Calculated properties

We ran r2SCAN+rVV10 with HSE06 band edges on the RbTmS<sub>2</sub>(10-14) [R-3m]/As<sub>2</sub>Se<sub>3</sub>(010) [P2<sub>1</sub>/c] interface (remark: 4f levels left out) and found that its ΔE<sub>v</sub> (film relative to the substrate) is 0.0305 eV and its ΔE<sub>c</sub> (film relative to the substrate) is 1.25 eV.
When the BN(110) [F-43m]/GaN(110) [F-43m] interface is calculated with r2SCAN+rVV10 with HSE06 band edges, the ΔE<sub>v</sub> (film relative to the substrate) is 0.681 eV and the ΔE<sub>c</sub> (film relative to the substrate) is 3.47 eV.
When the Ge<sub>2</sub>Sb<sub>2</sub>Te<sub>5</sub>(0001) [P-3m1]/PbSe(100) [Fm-3m] interface, coincidence cell 2 is calculated with r2SCAN+rVV10 with HSE06 band edges, the ΔE<sub>v</sub> (film relative to the substrate) is -0.191 eV and the ΔE<sub>c</sub> (film relative to the substrate) is -0.169 eV.
When the Si(110) [Fd-3m]/GdGaO<sub>3</sub>(001) [Pnma] interface is calculated with r2SCAN+rVV10 with HSE06 band edges (remark: 4f levels left out), the ΔE<sub>v</sub> (film relative to the substrate) is 2.65 eV and the ΔE<sub>c</sub> (film relative to the substrate) is -2.06 eV.
We ran r2SCAN+rVV10 with HSE06 band edges on the Ca3BiN(100)/BaNiO3(11-20) heterointerface and found that its ΔE<sub>v</sub> (film relative to the substrate) is 3.07 eV and its ΔE<sub>c</sub> (film relative to the substrate) is 0.577 eV.
When the Zn<sub>2</sub>SnO<sub>4</sub>(001) [Imma] [spinel (100)]/ZnIn<sub>2</sub>Te<sub>4</sub>(100) [I-4] interface is calculated with r2SCAN+rVV10 with HSE06 band edges, the ΔE<sub>v</sub> (film relative to the substrate) is -1.50 eV and the ΔE<sub>c</sub> (film relative to the substrate) is -0.130 eV.
When Cmc21 Si2N2O(110) on P42/nmc HfO2(100), fit 2 is calculated with r2SCAN+rVV10 with HSE06 band edges, the ΔE<sub>v</sub> (film relative to the substrate) is 0.954 eV and the ΔE<sub>c</sub> (film relative to the substrate) is 1.30 eV.
We ran r2SCAN+rVV10 with HSE06 band edges on F-43m GaAs(111)B on P4/nmm LaOF(101), fit 2 and found that its ΔE<sub>v</sub> (film relative to the substrate) is 2.85 eV and its ΔE<sub>c</sub> (film relative to the substrate) is -2.24 eV.
We ran r2SCAN+rVV10 with HSE06 band edges on the AlInAs<sub>2</sub>(100) [P-4m2] [zincblende (110)]/BaTe<sub>2</sub>(101) [I4/mcm] interface and found that its ΔE<sub>v</sub> (film relative to the substrate) is -0.182 eV and its ΔE<sub>c</sub> (film relative to the substrate) is 0.136 eV.
When the MgAl<sub>2</sub>O<sub>4</sub>(110) [Fd-3m]/NiFe<sub>2</sub>O<sub>4</sub>(100) [Imma] [spinel (110)] interface is calculated with r2SCAN+rVV10 with HSE06 band edges, the ΔE<sub>v</sub> (film relative to the substrate) is -1.82 eV and the ΔE<sub>c</sub> (film relative to the substrate) is 2.93 eV.
We ran r2SCAN+rVV10 with HSE06 band edges on the GaP(110) [F-43m]/Cu<sub>3</sub>NbSe<sub>4</sub>(110) [P-43m] interface and found that its ΔE<sub>v</sub> (film relative to the substrate) is -0.126 eV and its ΔE<sub>c</sub> (film relative to the substrate) is -0.0619 eV.
When the GaAs(100) [F-43m]/ZrO<sub>2</sub>(001) [P4<sub>2</sub>/nmc] interface is calculated with r2SCAN+rVV10 with HSE06 band edges, the ΔE<sub>v</sub> (film relative to the substrate) is 4.47 eV and the ΔE<sub>c</sub> (film relative to the substrate) is 0.0821 eV.
We ran r2SCAN+rVV10 with HSE06 band edges on the NdN(100) [Fm-3m]/TaON(100) [P2<sub>1</sub>/c] interface (remark: 4f levels left out) and found that its ΔE<sub>v</sub> (film relative to the substrate) is 2.90 eV and its ΔE<sub>c</sub> (film relative to the substrate) is 0.319 eV.
When P-421m AgYTe2(101) on Fdd2 Ag2O3(110) is calculated with r2SCAN+rVV10 with HSE06 band edges, the ΔE<sub>v</sub> (film relative to the substrate) is 1.54 eV and the ΔE<sub>c</sub> (film relative to the substrate) is 1.27 eV.
We ran r2SCAN+rVV10 with HSE06 band edges on the AlGaAs<sub>2</sub>(112) [P-4m2] [zincblende (110)]/CoF<sub>2</sub>(100) [P4<sub>2</sub>/mnm] interface and found that its ΔE<sub>v</sub> (film relative to the substrate) is 2.95 eV and its ΔE<sub>c</sub> (film relative to the substrate) is -0.263 eV.
We ran r2SCAN+rVV10 with HSE06 band edges on the Sr<sub>2</sub>ZnN<sub>2</sub>(001) [I4/mmm]/CaS(100) [Fm-3m] interface, coincidence cell 2 and found that its ΔE<sub>v</sub> (film relative to the substrate) is 0.467 eV and its ΔE<sub>c</sub> (film relative to the substrate) is -1.31 eV.
When P63/m Si3N4(10-10) on Pnnm RuP2(010) is calculated with r2SCAN+rVV10 with HSE06 band edges, the ΔE<sub>v</sub> (film relative to the substrate) is -1.99 eV and the ΔE<sub>c</sub> (film relative to the substrate) is 2.75 eV.
When the Y<sub>2</sub>GeO<sub>5</sub>(110) [C2/c]/HfO<sub>2</sub>(001) [P4<sub>2</sub>/nmc] interface is calculated with r2SCAN+rVV10 with HSE06 band edges, the ΔE<sub>v</sub> (film relative to the substrate) is 0.317 eV and the ΔE<sub>c</sub> (film relative to the substrate) is -0.126 eV.
When the K<sub>2</sub>PtS<sub>2</sub>(011) [Immm]/Se(10-10) [P3<sub>1</sub>21] interface is calculated with r2SCAN+rVV10 with HSE06 band edges, the ΔE<sub>v</sub> (film relative to the substrate) is 0.587 eV and the ΔE<sub>c</sub> (film relative to the substrate) is 1.42 eV.
We ran r2SCAN+rVV10 with HSE06 band edges on the Cs<sub>2</sub>HgO<sub>2</sub>(001) [I4/mmm]/Ge(100) [Fd-3m] interface and found that its ΔE<sub>v</sub> (film relative to the substrate) is -0.721 eV and its ΔE<sub>c</sub> (film relative to the substrate) is 2.02 eV.
When the As<sub>2</sub>Te<sub>3</sub>(100) [C2/m]/ZnO(10-10) [P6<sub>3</sub>mc] interface is calculated with r2SCAN+rVV10 with HSE06 band edges, the ΔE<sub>v</sub> (film relative to the substrate) is 1.50 eV and the ΔE<sub>c</sub> (film relative to the substrate) is -0.358 eV.
When R-3m RbSmO2(0001) on P-3m1 MgCl2(0001) is calculated with r2SCAN+rVV10 with HSE06 band edges (remark: 4f levels left out), the ΔE<sub>v</sub> (film relative to the substrate) is 6.25 eV and the ΔE<sub>c</sub> (film relative to the substrate) is 4.13 eV.
We ran r2SCAN+rVV10 with HSE06 band edges on the ZrMo<sub>2</sub>O<sub>8</sub>(11-1) [C2/c]/Lu<sub>2</sub>Si<sub>2</sub>O<sub>7</sub>(110) [C2/m] interface and found that its ΔE<sub>v</sub> (film relative to the substrate) is -0.461 eV and its ΔE<sub>c</sub> (film relative to the substrate) is -2.86 eV.
When Pnma LaGaO3(100) on Fd-3m Si(110), fit 2 is calculated with r2SCAN+rVV10 with HSE06 band edges, the ΔE<sub>v</sub> (film relative to the substrate) is -4.17 eV and the ΔE<sub>c</sub> (film relative to the substrate) is 0.218 eV.
We ran r2SCAN+rVV10 with HSE06 band edges on the CdBr<sub>2</sub>(0001) [P6<sub>3</sub>mc] [4H polytype]/Pr<sub>2</sub>O<sub>2</sub>Te(101) [I4/mmm] interface (remark: 4f levels left out) and found that its ΔE<sub>v</sub> (film relative to the substrate) is -3.96 eV and its ΔE<sub>c</sub> (film relative to the substrate) is -2.32 eV.
When the PbSe(111) [Fm-3m]/Ca<sub>2</sub>AsI(0001) [R-3m] interface is calculated with r2SCAN+rVV10 with HSE06 band edges, the ΔE<sub>v</sub> (film relative to the substrate) is 0.265 eV and the ΔE<sub>c</sub> (film relative to the substrate) is -1.53 eV.
We ran r2SCAN+rVV10 with HSE06 band edges on the CaCd<sub>2</sub>P<sub>2</sub>(0001) [P-3m1]/CdSe(10-10) [P6<sub>3</sub>mc] interface and found that its ΔE<sub>v</sub> (film relative to the substrate) is 0.683 eV and its ΔE<sub>c</sub> (film relative to the substrate) is 0.844 eV.
We ran r2SCAN+rVV10 with HSE06 band edges on the MoTe<sub>2</sub>(0001) [P6<sub>3</sub>/mmc]/Si(111) [Fd-3m] interface and found that its ΔE<sub>v</sub> (film relative to the substrate) is -0.0690 eV and its ΔE<sub>c</sub> (film relative to the substrate) is 0.0238 eV.
When P-3m1 Er2O2Se(01-11) on P42/mnm SnO2(101) is calculated with r2SCAN+rVV10 with HSE06 band edges (remark: 4f levels left out), the ΔE<sub>v</sub> (film relative to the substrate) is 2.14 eV and the ΔE<sub>c</sub> (film relative to the substrate) is 2.26 eV.
We ran r2SCAN+rVV10 with HSE06 band edges on the Ge<sub>2</sub>Sb<sub>2</sub>Te<sub>5</sub>(0001) [P-3m1]/LuNbO<sub>4</sub>(010) [C2/c] interface and found that its ΔE<sub>v</sub> (film relative to the substrate) is 3.83 eV and its ΔE<sub>c</sub> (film relative to the substrate) is -1.04 eV.
When Pnma MoO3(100) on P-3m1 CaZn2P2(10-11) is calculated with r2SCAN+rVV10 with HSE06 band edges, the ΔE<sub>v</sub> (film relative to the substrate) is -3.05 eV and the ΔE<sub>c</sub> (film relative to the substrate) is -1.34 eV.
We ran r2SCAN+rVV10 with HSE06 band edges on the CrN(100) [Fm-3m]/GeTe(100) [Fm-3m] interface and found that its ΔE<sub>v</sub> (film relative to the substrate) is -0.594 eV and its ΔE<sub>c</sub> (film relative to the substrate) is 0.743 eV.